We ran DFT (LDA) on the (010) surface of GaAl2Sb3 in Cc (13.0 Å film) and found that its E_vac − E_CBM is 4.3 eV.
Experimentally, undoped AlP (F-43m) has a band gap of 2.45 eV (300 K). When a molybdenum-for-aluminum substitution in B3 AlP (1-in-27 replacement) is calculated with DFT (PBEsol) (remark: doubtful: the moment doesn't fit the electron count, so bands are partly filled on this k-mesh), the computed maximum bandgap in the neighbourhood of the Fermi energy is 0.548 eV and the computed HOMO-LUMO gap is 0.000 eV.
When the neutral lead self-interstitial in Co2F6Pb in P-31m (periodic cell with 27 atoms) is calculated with B1WC (remark: doubtful: the result may owe much to the strain of another method's geometry), the computed maximum bandgap in the neighbourhood of the Fermi energy is 1.833 eV and the computed HOMO-LUMO gap is 0.991 eV.
When a neutral zirconium vacancy defect (site 1 of 2) in HfSe8TaZr2 in P2/m (periodic cell with 24 atoms) is calculated with DFT (r2SCAN), the electronic density of states near the Fermi level (within about 0.4 eV) is 0.533 states/eV per atom.